DFT results

DD-PBE0 on HSE06 geometries gives a Fe_La center in hexagonal La₂O₃ (P3̄m1, #164) (charge state 0, total spin 5/2, approximate point group C3v) a total spin population on the Fe atoms of 4.17 electrons, a total spin population on the La atoms of 0.03 electrons and a total spin population on the O atoms of 0.80 electrons.